DFT results

r2SCAN+rVV10 predicts that a free-standing (101) film of 2 cation layers cut from tetragonal (P42/nmc) HfO2 (indexed on a 3.6 × 3.6 × 5.2 Å cell, in-plane lattice relaxed, with areas as cut, bare) (remark: not checked against measurements) has an energy of the crystal that it was cut from relative to the bulk monoclinic (P21/c) phase of 127.8 meV per cation.
r2SCAN+rVV10 gives a free-standing (001) film of 8 cation layers cut from tetragonal (P42/nmc) ZrO2 (indexed on a 3.6 × 3.6 × 5.2 Å cell, in-plane lattice relaxed, with areas as cut, bare) (remark: not checked against measurements) an energy of the crystal that it was cut from relative to the bulk monoclinic (P21/c) phase of 60.9 meV per cation.
r2SCAN on r2SCAN+rVV10 geometries gives a free-standing (112) film of 8 cation layers cut from tetragonal (P42/nmc) Hf0.5Zr0.5O2 (indexed on a 3.6 × 3.6 × 5.2 Å cell, Hf and Zr in alternate planes, with 1 × (O replaced by 2 Cl) on each face per 37 Å² cell) (remark: not checked against measurements) an energy of the crystal that it was cut from relative to the bulk monoclinic (P21/c) phase of 114.1 meV per cation.